First-principles data

According to r2SCAN, Ba3LaSb2O9 (P-3m1) has a real permittivity ε′ at 633 nm of 4.3 and an imaginary permittivity ε″ at 633 nm of 0.83.
According to r2SCAN, La3Ru2Cu2Ge4 (Immm) has a real permittivity ε′ at 633 nm of 6.4 and an imaginary permittivity ε″ at 633 nm of 17.
According to r2SCAN, Cu4ZnSn (F-43m) has a real permittivity ε′ at 633 nm of -19 and an imaginary permittivity ε″ at 633 nm of 19.
At the r2SCAN level, Sr2ZnAl4Si3 (P-4m2) shows a real permittivity ε′ at 633 nm of 5.0 and an imaginary permittivity ε″ at 633 nm of 23.
At the r2SCAN level, Ti3CuZn2 (P4/mmm) shows a real permittivity ε′ at 633 nm of 0.34 and an imaginary permittivity ε″ at 633 nm of 17.
According to r2SCAN+rVV10, Ta2PdSe4S2 (C2/m) has a real permittivity ε′ at 633 nm of 13 and an imaginary permittivity ε″ at 633 nm of 6.7.
At the r2SCAN level, Ca2Ir2Sn (C2/c) shows a real permittivity ε′ at 633 nm of 7.6 and an imaginary permittivity ε″ at 633 nm of 14.
According to r2SCAN, Pd2MnAl (P4/mmm) has a real permittivity ε′ at 633 nm of -2.9 and an imaginary permittivity ε″ at 633 nm of 20.
At the r2SCAN level, SmCuIn (P-62m) shows a real permittivity ε′ at 633 nm of 2.4 and an imaginary permittivity ε″ at 633 nm of 17.
At the r2SCAN level, PdAuGe2 (P2_1/m) shows a real permittivity ε′ at 633 nm of -11 and an imaginary permittivity ε″ at 633 nm of 25.
At the r2SCAN level, Sr2MgIn3 (Fmmm) shows a real permittivity ε′ at 633 nm of -8.9 and an imaginary permittivity ε″ at 633 nm of 19.
At the r2SCAN+rVV10 level, BaAg2InTe4 (I-42m) shows a real permittivity ε′ at 633 nm of 10 and an imaginary permittivity ε″ at 633 nm of 4.7.